Computed values

DFT (LDA) predicts that cubic LiAgPtSn [F-43m] (at the lattice parameters of LiMgPtSn) has a density of states N(E) averaged over approximately EF ± 0.2 eV of 0.307 states/eV per atom and a mean Fermi speed of 10.50 10⁵ m/s. rVV10 predicts that rhombohedral Ca2GaAl [R3m] (at the lattice parameters of Ba2GaAl) (remark: doubtful: differences from other cells or methods may come from unequal k-meshes, smearings or other settings; without LO-TO splitting) has a highest phonon wavenumber at q = 0 (without LO–TO splitting) of 277 cm^-1. PBEsol+D3 gives Cs2GeCl5Br [I4mm] a formation energy from the elements of -1.61 eV/atom. DFT-HSE06 predicts that AgInSe2O8 [C2/m] (remark: doubtful: two programs disagree under PBEsol) has a computed electronic band gap of 2.96 eV. Measurements on SrFeO3 (Pm-3m) find a = 3.85 Å (perovskite) and a density of 5.488 g/cm³ (perovskite, from unit-cell volume). DFT-r2SCAN predicts that perovskite strontium ferrate(IV) has a cell length a of 3.828 Å, a ρ of 5.670 g/cm3, an average nearest-neighbor distance ⟨dNN⟩ of 2.072 Å, a shortest center-to-vertex distance in the O coordination polyhedron of 1.914 Å and a maximum distance from O to its first-shell neighbors of 1.914 Å. DFT-r2SCAN gives tetragonal BaCaCu [I4mm] a ρλ perpendicular to the c-axis of 16.64 10⁻¹⁶ Ω m² and a ρλ along the c-axis of 20.41 10⁻¹⁶ Ω m². DFT-PBEsol gives monoclinic Mg3ZnS2SeTe [Pm] a low-frequency dielectric constant of 8.2. DFT-PBEsol predicts that anatase (titanium dioxide) (-0.8% isotropic strain within the (001) plane) has an E(ε) − E(0) of 1.324 meV atom⁻¹ and a direction-averaged in-plane stress σip (positive for tension) of -2.205 GPa. AK13 gives rhombohedral CdCN2 (cadmium cyanamide) [R-3m] a computed Eg (direct) of 4.106 eV. DFT-HSE06 gives cubic Co3PtN [Pm-3m] (+2% isotropic strain within the (001) plane) (remark: without LO-TO splitting) a highest phonon wavenumber at q = 0 (without LO–TO splitting) of 671 cm^-1. OFR2 gives tetragonal Ti2TaNi [P4/mmm] a formation energy from the elements of -0.18 eV/atom. rev-vdW-DF2 predicts that triclinic Hf3Se2S3Te [P1] has a volume per atom of 25.0 Å3/atom. DFT-PBEsol predicts that rhombohedral MgCd3SeTe3 [R3m] has a formation energy from the elements of -0.56 eV/atom. Measurements on unstrained BaY2O4 (orthorhombic, Pnma) find a thermal conductivity of 3.1 W/(m K) (298 K). DFT-PBEsol gives cubic BaY2O4 (barium yttrium oxide) [Fd-3m] (+0.75% isotropic strain within the (110) plane) a lowest optical phonon frequency at Γ (imaginary shown as negative) of 105.7 cm^-1, an average κL at 300 K of 8.308 W/m-K and a directionally averaged lattice thermal conductivity at 300 K without isotope scattering of 8.325 W/m-K. DFT-HSE06 predicts that CaCuP [P63/mmc] (remark: doubtful) has a computed Eg (direct) of 1.375 eV. r2SCAN+rVV10 gives rhombohedral InSbGeSe4 [R3m] (remark: without LO-TO splitting) a highest phonon wavenumber at q = 0 (without LO–TO splitting) of 211 cm^-1.